Calculated properties

bulk diffusion of Zn in fcc Al by GGA-PBEsol (remark: the same calculation in r2SCAN missed its lab check) => Zn–V pair migration energy (Al sites) 0.56 eV